Within the study of adsorption in HSE06 (starting from r2SCAN's structures), the (10-14) surface of ZrWC2 (R-3m) is found to have an adsorption energy of H by HSE06 of -0.13 eV, an adsorption energy of N by HSE06 of -0.39 eV and an adsorption energy of H less that of N by HSE06 of 0.26 eV.
A (010) slab of tungsten aluminum boride MAB phase was studied in the study of adsorption in HSE06 (starting from r2SCAN's structures), where its adsorption energy of H by HSE06 equals -0.92 eV, its adsorption energy of CO by HSE06 equals -2.26 eV and its adsorption energy of H less that of CO by HSE06 equals 1.34 eV.
A (111) slab of platinum (#225) was studied in the study of adsorption in HSE06 (starting from r2SCAN's structures), where its adsorption energy of H by HSE06 equals -0.63 eV, its adsorption energy of CO by HSE06 equals -1.97 eV and its adsorption energy of H less that of CO by HSE06 equals 1.33 eV.
Within the study of adsorption in HSE06 (starting from r2SCAN's structures), a (010) slab of Cu2ZnGeSe2S2 (#31) is found to have an adsorption energy of H by HSE06 of 1.15 eV.
Within the study of adsorption in HSE06 (starting from r2SCAN's structures), a (0001) slab of shandite-type Ni3Sn2S2 is found to have an adsorption energy of H by HSE06 of 0.04 eV, an adsorption energy of CO by HSE06 of -0.52 eV and an adsorption energy of H less that of CO by HSE06 of 0.56 eV.
Within the study of adsorption in HSE06 (starting from r2SCAN's structures), the (001) surface of Nb2N3 (P-4m2) is found to have an adsorption energy of H by HSE06 of -1.27 eV.
A (100) slab of ZIS (#82) was studied in the study of adsorption in HSE06 (starting from r2SCAN+rVV10's structures), where its adsorption energy of H by HSE06 equals 0.09 eV.
The (101) surface of CaCu3Al2 (Pnma) was studied in the study of adsorption in HSE06 (starting from r2SCAN's structures), where its adsorption energy of H by HSE06 equals -0.68 eV, its adsorption energy of N by HSE06 equals -0.63 eV and its adsorption energy of H less that of N by HSE06 equals -0.05 eV.
A (100) slab of PdSe2O5 (#15) was studied in the study of adsorption in HSE06 (starting from r2SCAN+rVV10's structures), where its adsorption energy of H by HSE06 equals 0.43 eV.
Within the study of adsorption in HSE06 (starting from r2SCAN's structures), a (01-12) slab of CaMgAl4C4 (#164) (slab: large) is found to have an adsorption energy of H by HSE06 of -0.10 eV.
Within the study of adsorption in HSE06 (starting from r2SCAN's structures), a (10-10) slab of IrPd11Au4Sn10Sb6 (#164) is found to have an adsorption energy of H by HSE06 of -0.31 eV.
A (100) slab of β-InGaO3 was studied in the study of adsorption in HSE06 (starting from r2SCAN's structures) (remark: at this coverage), where its adsorption energy of H by HSE06 equals 0.85 eV.